First-principles data

Ir₂SrO₆ [P3̄1m, #162] (uniaxial [0001] strain of +1.5%) was studied in HSE06, where its theoretical band gap equals 0.00 eV.
Within PBEsol, SrLi2Pt [Cmcm] is found to have an E_f of -0.42 eV atom⁻¹.